Within r2SCAN meta-GGA, MoV₅ in #164 is found to have a shear modulus of 58 GPa and a Young's modulus E of 156 GPa.